Q: What does HISS give for O interstitial (O_i) near the interface, m-HfO2(001) on a-SiO2 (2.3 Å into the monoclinic HfO2 from interface 2, bonded to 3 Hf at charge 0, bonded to 3 Hf at charge -2) (remark: one site in one model; the defect moves or rebonds away from this site; its depth differs with its charge; the same calculation in HSE06 missed its lab check)?
A: The transition level above valence band of monoclinic HfO2 (0/-2) is 2.68 eV.